With MACE-MPA-0 (machine-learned potential), we obtain for Sn3SiO8 (P-4m2) (remark: doubtful: the cell and its end members may not have kept one structure) a ΔE_mix vs. Fd-3m SiO2 and Fd-3m SnO2 of 30.15 meV atom⁻¹.